a Σ5 twist (100) grain boundary in Cu with S for its roomy atom and its tight atom taken out was studied in LDA (SIESTA, on a learned potential's structure, single-ζ), where its specific resistance equals 0.7041 fΩ m².